DFT results

ZnVO3 (space group P-1), (001) surface, 19.9 Å film
functional: r²SCAN+rVV10
magnetization M: 0.20 Bohr magnetons per atom

CoCr2Se4 (space group C2/m)
functional: r2SCAN
magnetization M: 1.02 Bohr magnetons per atom

Fe3Co4, (001)-oriented film, roughly 10 Å in thickness, corresponding to a {100} face of the cubic parent
functional: vdW-DF-cx+SOC
magnetization M: 2.11 Bohr magnetons per atom

Co5Al (space group P-62m), (10-10) surface, 11.2 Å thin film
functional: HSE06
remark: doubtful: the cells may be in different spin or electronic states, so their differences needn't come from the stated change
magnetization M: 1.52 Bohr magnetons per atom